Simulation summary

Formula; Case; Functional; Remark; Fermi-contact hyperfine coupling a for silicon-29 [MHz]; ²⁹Si dipolar hyperfine coupling T (A∥ = a_iso + 2T) [MHz]
diamond cubic Si; copper–zinc complex (Cu_i–Zn_Si), charge 0, spin 1/2, about Cs symmetry, nucleus: Si with 3 Si at 2.34 to 2.36 Å, 1 Zn at 2.42 Å and 1 Cu at 2.64 Å, 3.93 Å from the atom with the most spin; DD-PBE0 on HSE06 geometries; "rough, as it's sensitive to the k-mesh; the isotropic part lacks core polarization"; 8.31; -0.98